Simulation summary

Formula; Case; Functional; Mean length of its O-Al bonds to the surface (before the kick) [Å]; pre-recoil Bader charge QB of the O that receives the kick [e]; Mean Bader charge on the bonded Al neighbors before the kick [e]
bare α-Al2O3(1-102); recoil ejection of O from the surface, O knocked outward at 0° to the surface normal, no atom higher, 3 O-Al bonds to the substrate, 1.22 nm² supercell at 0 K; r2SCAN; 1.84; -1.64; 2.49